Simulation summary

Q: What does PBEsol give for a phosphorus dopant on a boron site (PB) (6-fold site) in TaFeB in P31m (1 in 9)?
A: The substitution energy is -0.5 eV.

Task: estimate the MACE-MPA-0 (machine-learned potential) result for a bismuth dopant on a tin site (BiSn) (site 2 of 4) in Au₆CuInSn₈ in P3̄m1 (1 in 24).
Answer: substitution energy 0.2 eV

Task: estimate the r2SCAN+D4 result for In substituting for Ga (site 1 of 3) in Mg2CuGa8 in Cmmm (1 in 24).
Answer: substitution energy 0.1 eV

Task: estimate the PBEsol result for a silicon dopant on a bismuth site (SiBi) (site 2 of 3) in Bi₃SbTe₆ in P2₁/m (1 in 12).
Answer: substitution energy 1.0 eV